{"compound": "Ti2W2CN", "space_group": "Imm2", "method": "DFT (r2SCAN)", "volume [Å³ per atom]": 12.5}
{"compound": "MoGeSi", "space_group": "Cmmm", "method": "DFT (PBEsol)", "density of states within about 0.4 eV of the Fermi level [states/eV per atom]": 0.191}
{"compound": "MoS2", "system": "sheet, two layers, turned 180°, S over S", "method": "optB86b-vdW", "ionization potential [eV]": 5.84}
{"compound": "PbGeSn2S2Se2", "space_group": "P4/mmm", "system": "1 + 1 superlattice", "method": "LAK", "volume [Å³ per atom]": 27.4}
{"compound": "MoReS2TeSe", "space_group": "Pm", "system": "2 + 2 superlattice", "method": "PBE+D3(BJ)", "mean distance from Se to its 3 nearest neighbours [Å]": 2.543, "mean distance from Te to its 3 nearest neighbours [Å]": 2.741}
{"compound": "KNaTaNbO6", "space_group": "R3", "system": "1 + 1 superlattice", "method": "DFT (PBE)", "elastic constant C11 [GPa]": 231.9, "elastic constant C12 [GPa]": 103.3, "elastic constant C13 [GPa]": 77.65, "elastic constant C33 [GPa]": 226.0, "elastic constant C44 [GPa]": 13.94, "highest zone-centre vibration of the computed cell [cm⁻¹]": 897.8}
{"compound": "Bi2S3", "system": "sheet, two layers, turned 180°, S over S", "method": "PBE+D3(BJ)", "electron affinity [eV]": 5.28}
{"compound": "Ta4MoWCo2", "space_group": "P4/mmm", "system": "1 + 1 superlattice", "method": "DFT (PBE)", "energy of formation [eV per atom]": -0.11}
{"compound": "InGaAl2P4", "space_group": "P-4m2", "system": "3 + 3 superlattice", "method": "DFT (PBE)", "density [g/cm³]": 3.399, "mean distance to the nearest neighbour [Å]": 2.412, "lattice constant a [Å]": 3.972, "lattice constant c [Å]": 33.67, "mean distance from Ga to its 4 nearest neighbours [Å]": 2.407, "mean distance from In to its 4 nearest neighbours [Å]": 2.544}
{"compound": "wurtzite AlAs", "space_group": "P63mc", "method": "DFT (LDA)", "mean electron mass [electron masses]": 0.30, "experimental value": "AlAs (F-43m): electron mass = 0.71 m_e (low temperature)"}
{"compound": "PdPtTe2", "space_group": "P21/m", "method": "DFT (PBEsol)", "lattice constant a [Å]": 6.886, "lattice constant b [Å]": 3.970, "lattice constant c [Å]": 6.902, "density [g/cm³]": 10.39, "mean distance to the nearest neighbour [Å]": 2.596, "β of the conventional cell [°]": 109.5}
{"compound": "GeC", "system": "atomically thin sheet, two layers, parallel, C over a hollow", "method": "DFT (PBE)", "calculated smallest direct gap [eV]": 1.704}
{"compound": "Sc2ZrAs2S2", "space_group": "Pmmm", "method": "DFT (PBEsol)", "energy of formation [eV per atom]": -1.37}
{"compound": "PtTe", "system": "atomically thin sheet, two layers, parallel, Te over Pt", "method": "DFT (r2SCAN)", "calculated band gap [eV]": 0.00}
{"compound": "CoPtNi", "space_group": "P3m1", "method": "PW91", "density of states within about 0.4 eV of the Fermi level [states/eV per atom]": 1.157, "spin polarisation near the Fermi level [%]": -66.42, "largest spin moment on one atom [μB]": 1.818}
{"compound": "ZrS2", "system": "sheet, two layers, turned 180°, S over S", "method": "hybrid DFT (HSE06)", "calculated band gap [eV]": 1.74}